HSE06 predicts that the Hf–Ga complex (HfAl–GaAl) in AlN (charge 0, spin 1/2, about C1 symmetry, nucleus: N with 4 Al at 1.87 to 1.90 Å, 3.56 Å from the atom with the most spin) has a ¹⁴N Fermi contact hyperfine constant of 25.6 MHz, a ¹⁴N anisotropic hyperfine constant b (A∥ = a + 2b) of 1.78 MHz, an integrated spin magnetization in the atom's Voronoi volume of 0.050 electrons, a s contribution to the site's PAW-sphere spin magnetisation of 0.008 electrons and a p-projected spin magnetization within the atom's PAW sphere of 0.022 electrons. DD-PBE0 on HSE06 geometries predicts that the S–C complex (SN–CN) in zinc-blende BN (charge +1, spin 1/2, about Cs symmetry, nucleus: N with 4 B at 1.53 to 1.59 Å, 2.57 Å from the atom with the most spin, mean of 2 alike) has a ¹⁴N Fermi contact hyperfine constant of 3.19 MHz, a ¹⁴N anisotropic hyperfine constant b (A∥ = a + 2b) of 1.66 MHz and an integrated spin magnetization in the atom's Voronoi volume of 0.025 electrons. DD-PBE0 on HSE06 geometries predicts that Ca on Ga's site in wurtzite GaN in P63mc (charge +1, spin 1, about Cs symmetry, nucleus: N with 4 Ga at 1.93 to 1.96 Å, 2.91 Å from the atom with the most spin, mean of 2 alike) has a ¹⁴N Fermi contact hyperfine constant of 1.56 MHz, a ¹⁴N anisotropic hyperfine constant b (A∥ = a + 2b) of 2.01 MHz, a ¹⁴N nuclear quadrupole coupling constant of 0.40 MHz and an integrated spin magnetization in the atom's Voronoi volume of 0.072 electrons.